## amorphous SiO2 with a surface F coverage of 4.1 nm⁻², etch step (*O)SiF3 + HF(g) → *OH + SiF4(g) (HF breaking the last Si-O back bond; once the site has reacted with 1 HF), at the Si that starts bonded to F at 1.56, F at 1.57, F at 1.57 and O at 1.61 Å, whose 1.61 Å bond breaks, 1.45 nm² cell
r2SCAN+rVV10 results
remark: this method missed its lab check on barriers; one patch of a glass that a learned potential made; one site of one small amorphous model; the surface is metastable, as it has a lower form
ΔE‡ relative to the adsorbed reactants: 0.97 eV
energy of the transition state with respect to the infinitely separated reactants: 0.71 eV
backward barrier from the surface-bound products: 1.24 eV

## amorphous InGaZnO4, Zn atom (neighbours O at 1.86, 1.91, 1.99 and 2.11 Å; nearest metal In at 2.97 Å; 2.72 Å from the defect) at interstitial H (charge 0; as H on metal; nearest metals Zn at 1.7 Å, Zn at 2.7 Å, Zn at 2.8 Å, Ga at 2.9 Å and Zn at 3.0 Å)
HSE06 on r2SCAN geometries results
remark: a learned potential made the glass; the isotropic part lacks core polarization; this form is never the stable one in HSE06
⁶⁷Zn Fermi contact coupling constant: -7.5 MHz
smallest-magnitude principal value of the ⁶⁷Zn hyperfine tensor: -7.3 MHz
⁶⁷Zn hyperfine coupling Ayy (intermediate-magnitude principal value): -7.5 MHz
⁶⁷Zn hyperfine coupling Azz (largest-magnitude principal value): -7.9 MHz

## bare Ru(0001), reaction [C2H3O2]* + Ru(C6H6)(chd) → [C2H3O2]Ru(C6H6)* + chd (Ru(C6H6)(chd) = (benzene)(1,3-cyclohexadiene)ruthenium) at a full inhibitor layer of acetic acid (bound by AcOH → C2H3O2* + ½ H2; 7.6 per nm²), less one molecule per cell,, 1.57 nm² cell
r2SCAN+rVV10 results
remark: not checked against measurements; from a constrained structure, not a true saddle
energy of the transition state with respect to the separated reactants: 2.30 eV
transition-state energy relative to the adsorbed state: 2.84 eV

## clean copper (111) surface, reaction Ru(dmbd)(CO)3 → Ru(CO)3* + dmbd* (Ru(dmbd)(CO)3 = tricarbonyl(2,3-dimethylbutadiene)ruthenium) at a full inhibitor layer of 3-hexyne (bound by hexyne → C6H9* + ½ H2; 2.7 per nm²), less one molecule per cell,, 1.48 nm² cell, gas at 10 Pa
transition-state theory on r2SCAN+rVV10 results
remark: not checked against measurements; an unconfirmed saddle; the inhibitors move aside, over an unknown barrier; with estimated vibrations
Arrhenius activation energy Ea with the adsorbed state as initial state, T = 250 °C: 1.19 eV
lg(A/s⁻¹) for the forward reaction of the adsorbed reactant, T = 250 °C: 11.1
log10 of the first-order rate constant for reaction of the adsorbed species, in s⁻¹, at 250 °C: -0.4
log10 of the back-reaction rate constant in s⁻¹ at 250 °C: -1.1
log10 of forward reaction events per site per second at 250 °C, disregarding the reverse reaction: -7.3

## hydroxylated (-111) surface of monoclinic HfO2 with 2.3 terminal and 2.3 bridging OH groups per nm², C atom (in C6H17HfN2O; bonded to 3 H and C; one of 2 alike) of the adsorbed product of the step O-Hf(NEtMe)3* + H2O → O-Hf(NEtMe)2(OH)* + HNEtMe (earlier: Hf(NEtMe)4 binds at O-H and loses NEtMe as HNEtMe), coverage 0.76 per nm²
HSE06 ΔSCF on r2SCAN+rVV10 geometries results
remark: its lab check passed, but had no case like this; the product may have lower forms
EB(C 1s) (adsorbate-free surface E_vac = 0, calibrated to one experimental line): 290.04 eV

## amorphous Al2O3 with 7.2×10¹⁴ OH/cm², reaction AlMe2(OiPr) → AlC5H13O(H)* (in which the surface's O-H bond parts, with what it took from the surface in brackets; AlMe2(OiPr) = isopropoxodimethylaluminium), 1.11 nm² cell
HSE06-D3(BJ)//r2SCAN+rVV10 results
remark: not checked against measurements; one patch of a glass that a learned potential made; the slab has a lower form
E(adsorbed products) − E(separated reactants): -2.66 eV

## gas-phase reaction ZrEtCl3 → ZrHCl3 + C2H4
ωB97M-V//PBE0-D3(BJ) results
remark: not checked against measurements
reaction enthalpy change, ΔH_rxn (298 K): 137.3 kJ/mol
ΔrG (298 K, 1 bar): 96 kJ/mol
ΔrG (500 K, 1 bar): 66 kJ/mol
ΔrG (700 K, 1 bar): 36 kJ/mol

## HfSiO4 [I41/amd], vacancy of Hf, charge +1, spin 1/2, about C1 symmetry, nucleus: O with 1 Si at 1.60 Å and 2 Hf at 2.14 to 2.29 Å, 2.76 Å from the atom with the most spin
PBEsol on HSE06 geometries results
remark: the state is in doubt
Fermi contact hyperfine coupling a_iso of ¹⁷O: -1.28 MHz
uniaxial hyperfine constant b of the oxygen-17 nucleus (A∥ = a + 2b): -7.51 MHz
¹⁷O quadrupolar coupling constant CQ: -2.22 MHz
Voronoi spin population of the atom: 0.045 electrons

## Lu-substituted Al0.75Sc0.25N in the rocksalt structure (Lu cation-site fraction 4.17%), stress-free, one quasi-random Al34Sc12Lu2N48 cell
HSE06 on r2SCAN+rVV10 geometries results
remark: the same calculation in r2SCAN+rVV10 missed its lab check
relative energy with respect to the wurtzite phase: 179.3 meV per formula unit

## zinc-blende silicon carbide, La in an interstitial position, in the lowest form on its migration path
GGA-PBEsol results
remark: not checked against measurements
relaxation volume of the defect with charge +3, electron chemical potential at the VBM: 24.6 Å3
relaxation volume in charge state +3 with the Fermi level at the conduction band minimum: 22.7 Å3

## amorphous GaZnO_x (Ga/Zn = 5/1), O atom (bonded to 2 Ga and 1 Zn; 3.58 Å from the defect) at an O vacancy (charge +2; the missing O was bonded to 1 Ga and 2 Zn; nearest metals Ga at 2.3 Å, Zn at 2.9 Å, Ga at 2.9 Å, Zn at 2.9 Å and Ga at 3.3 Å)
HSE06 on r2SCAN geometries results
remark: such values missed their lab check; a learned potential made the glass
¹⁷O quadrupolar coupling constant C_Q: 5.42 MHz

## gas-phase reaction AlMe2Cl(OMe2) → AlMe2Cl + Me2O
PBE0-D3(BJ) results
Al-O bond length to the leaving ligand in the reactant: 1.978 Å
overall Wiberg-Mayer bond order between the leaving ligand and the rest of the complex: 0.34
relaxed force constant of the cleaved bond, before cleavage: 100 N/m
Bader fragment charge of the leaving ligand before dissociation: 0.00 e
De (frozen fragment geometries): 131 kJ/mol